[PET-OMAD-S (machine-learned potential)] Ca2LaNaSe4 (Cmmm, no. 65): bulk modulus = 42 GPa
[GGA-PBEsol] FePdS2 (P-6m2, no. 187), lattice fixed to that of VPdS2: bulk modulus = 94 GPa